Simulation summary

Q: What does transition-state theory on HSE06-D3(BJ)//r2SCAN+rVV10 give for dichlorobis(cyclopentadienyl)hafnium adsorbed on a full inhibitor layer of acetic acid (bound by AcOH + OH* → C2H3O2* + H2O; 3.4 per nm²) on a-SiO₂ with an OH site density of 4.1 sites/nm² (1.45 nm² cell) (remark: not checked against measurements; one patch of a glass that a learned potential made; the slab has a lower form; with estimated vibrations)?
A: The Arrhenius E_a for molecular desorption at 250 °C is 0.90 eV, the base-10 logarithm of the rate constant for desorption of the intact molecule in s⁻¹ at 150 °C is 6.9, the base-10 logarithm of the rate constant for desorption of the intact molecule in s⁻¹ at 250 °C is 8.9 and the base-10 logarithm of the rate constant for desorption of the intact molecule in s⁻¹ at 350 °C is 10.3.